formula & case & functional & remark & E_int at R = 1.8 Å [eV] & E_int at R = 2 Å [eV] \\
\hline
isolated neutral Se–Os diatomic system & lowest state found, E(AB) − E(A) − E(B) & scalar-relativistic r²SCAN & not checked against measurements; lacks spin-orbit coupling, which matters here & -0.417 & -3.333 \\